Task: estimate the hybrid DFT (HSE06) result for Si on C's site near the interface of nitrided SiO2 on the polar faces of 4H-SiC (0.4 Å into the 4H-SiC from interface 2, the C face, (000-1), of 4H-SiC against nitrided SiO2, at a site bonded to 1 O + 3 Si) (remark: one site in one model; shallow levels aren't counted).
Answer: most stable defect charge state at the valence-band edge of 4H-SiC 1 e and thermodynamically stable charge state with the Fermi level at the 4H-SiC CBM 0.00 e